Calculated properties

Ba3Ti2O6 (space group I4/mmm, no. 139) / DFT-PBEsol / ΔHf -2.9 eV per atom